We ran r2SCAN+SOC on Ca2CuZn2P3 (P6_3/mmc) (remark: The undoped crystal's own electrons and holes change the coefficient by 10 μV/K or more up to 10¹⁹ per cm³ at 600 K and up to 10¹⁹ at 900 K, and the second set's often at heavier doping and lower temperature too. Those values hang on the gap, and on giving electrons and holes the same relaxation time. r2SCAN usually makes a gap too narrow. HSE06 gives these bands a gap of 0.88 eV) and found that its σ/τ (undoped, 300 K) is 0.00093 ×10¹⁸ per Ω m s, its σ/τ (undoped, 600 K) is 0.18 ×10¹⁸ per Ω m s and its σ/τ (undoped, 900 K) is 1.3 ×10¹⁸ per Ω m s.
We ran r2SCAN+U on CeOCl (P4/nmm) (remark: without LO-TO splitting) and found that its highest-frequency Γ mode without LO–TO splitting is 468 cm-1.
We ran r2SCAN and r2SCAN+rVV10 on GaPSe2S2 (P222) and found that its electronic part of the relative permittivity (εel) is 4.76, its ε0 − ε∞ is 1.42, its refractive index n is 2.18, its refractive index anisotropy (Δn) is 0.167, its reflectivity below the band gap is 0.138 and its clamped-ion polarisability is 21.3 Å³ per formula unit.
When orthorhombic NaTaO3 (Pnma) (at 300 K) is calculated with r2SCAN, the lattice thermal conductivity is 4.5 W/m·K, the lattice thermal conductivity κ_pure of isotopically pure material is 4.5 W/m·K, the polycrystalline lattice thermal conductivity (100 nm grain size) is 4.2 W/m·K, the phonon thermal diffusivity is 1.6 mm²/s, the isochoric heat capacity per unit volume is 2.82 MJ/(m³ K) and the heat-capacity-weighted relative anharmonic linewidth (% of phonon frequency) is 3.2.